First-principles data

Calculations on P vacancy at the (111) intrinsic stacking fault in aluminum phosphide (AlP) (F-43m, #216) (q = +1) with r2SCAN (VASP) (remark: not checked against measurements; uncertain by about 0.005 eV from the potential step across the fault) yield a segregation energy (on the site nearest the fault plane, negative if bound, from the side of the polar fault on which the guest's energy is lower) of 0.024 eV and a segregation energy (on the lowest site near the fault, negative if bound, from the side of the polar fault on which the guest's energy is lower) of 0.014 eV.
Calculations on S_Ru at the (0001) I1 stacking fault in ruthenium (Ru) (P6_3/mmc, #194) with PBEsol on r2SCAN geometries (remark: not checked against measurements; a lower structure may be missing) yield a segregation energy (on the site nearest the fault plane, negative if bound) of -0.339 eV.
With RPBE on rescaled rev-vdW-DF2 geometries, we obtain for Co/Si-terminated CoSi(100) with one Si atom 3.0 Å below the surface replaced by Ta (remark: the same calculation in rev-vdW-DF2 missed its lab check on pure metals) a segregation energy (from the like site 4.4 Å deep, negative if this site is favored) of -0.08 eV.
Calculations on Zr replacing W at the peak of the γ-surface path for a 1/2[1-11] displacement on (110) in tungsten (W) (Im-3m, #229) with RPBE on r2SCAN geometries (remark: not checked against measurements) yield a segregation energy (on the site nearest the fault plane, negative if bound) of -0.274 eV.
Calculations on Ni-doped Pt(111) (one substitutional Ni in the topmost layer) with rev-vdW-DF2 (remark: this method missed its lab check on pure metals; reference state: magnetic, but relaxed without spin) yield a segregation energy (from the like site 4.6 Å deep, negative if this site is favored) of 0.48 eV.
With PBEsol on r2SCAN geometries, we obtain for Ti on Al's site at the antiphase boundary on (110) in IrAl (Pm-3m) (with a shift of 1/2[1-11], after sliding sideways from the ideal structure) (remark: not checked against measurements) a segregation energy (on the site nearest the fault plane, negative if bound) of -0.313 eV.
Calculations on Pb on Ir's site at the top of the slip by 1/6[11-2] on (111) in Ir (Fm-3m) with PBEsol on r2SCAN geometries (remark: not checked against measurements) yield a segregation energy (on the site nearest the fault plane, negative if bound) of -0.467 eV.
With r2SCAN, we obtain for Ti_Si at the (110) APB in silicon carbide (SiC) (F-43m, #216) (laterally displaced from the ideal structure, net charge 0 e (e > 0)) (remark: not checked against measurements; the reference site may not be converged) a segregation energy (on the site nearest the fault plane, negative if bound) of 0.424 eV and a segregation energy (on the lowest site near the fault, negative if bound) of -0.366 eV.
With PBEsol on r2SCAN geometries, we obtain for Te_N at the (10-10) IDB* inversion domain boundary in gallium nitride (GaN) (P6_3mc, #186) (q = +1) (remark: not checked against measurements) a segregation energy (on the site nearest the fault plane, negative if bound) of 0.088 eV and a segregation energy (on the lowest site near the fault, negative if bound) of -0.096 eV.
Calculations on C_Si at the (111) CTB in silicon (Si) (Fd-3m, #227) (q = 0) with PBEsol on rescaled r2SCAN geometries (VASP) (remark: not checked against measurements) yield a segregation energy (on the site nearest the fault plane, negative if bound) of 0.031 eV and a segregation energy (on the lowest site near the fault, negative if bound) of -0.004 eV.
Calculations on tin replacing indium at the intrinsic stacking fault on the (111) plane in indium phosphide (InP) (F-43m, #216) (q = +1) with PBEsol on rescaled r2SCAN geometries (VASP) (remark: not checked against measurements; uncertain by about 0.005 eV from the potential step across the fault) yield a segregation energy (on the site nearest the fault plane, negative if bound, from the side of the polar fault on which the guest's energy is lower) of 0.017 eV and a segregation energy (on the lowest site near the fault, negative if bound, from the side of the polar fault on which the guest's energy is lower) of 0.000 eV.
Calculations on Ca_Ga at the (110) APB in gallium phosphide (GaP) (F-43m, #216) (laterally displaced from the ideal structure, net charge -1 e (e > 0)) with PBEsol on rescaled r2SCAN geometries (VASP) (remark: not checked against measurements; the reference site may not be converged) yield a segregation energy (on the site nearest the fault plane, negative if bound) of 0.074 eV and a segregation energy (on the lowest site near the fault, negative if bound) of -0.344 eV.
Calculations on Pt substituting for one Ni atom at a depth of 1.4 Å in Al-terminated NiAl(100) with r2SCAN+rVV10 on rescaled rev-vdW-DF2 geometries (remark: the same calculation in rev-vdW-DF2 missed its lab check on pure metals) yield a segregation energy (from the like site 4.3 Å deep, negative if this site is favored) of -0.10 eV.
With PBEsol on r2SCAN geometries, we obtain for Sb replacing Mo at the peak of the γ-surface path for a 1/2[11-1] displacement on (112) in molybdenum (Mo) (Im-3m, #229) (remark: not checked against measurements) a segregation energy (on the site nearest the fault plane, negative if bound) of -0.937 eV.
With PBEsol on r2SCAN geometries, we obtain for cobalt replacing copper at the intrinsic stacking fault on the (111) plane in copper (Cu) (Fm-3m, #225) (remark: not checked against measurements) a segregation energy (on the site nearest the fault plane, negative if bound) of 0.048 eV and a segregation energy (on the lowest site near the fault, negative if bound) of -0.009 eV.
With r2SCAN (VASP), we obtain for interstitial Pd at the intrinsic stacking fault on (111) in Ge (Fd-3m) (charge 0) (remark: not checked against measurements; the reference site may not be converged) a segregation energy (on the lowest site in the fault, negative if bound) of -0.223 eV.